Calculated properties

[DFT-PBEsol] Fe₃Pd₂Ni (space group C2/m), under 9 GPa: lattice constant a = 12.66 Å, lattice constant b = 2.571 Å, lattice constant c = 4.445 Å, density = 10.13 g/cm³, mean distance to the nearest neighbour = 2.502 Å, mean distance from the Pd site to its 12 nearest neighbours = 2.583 Å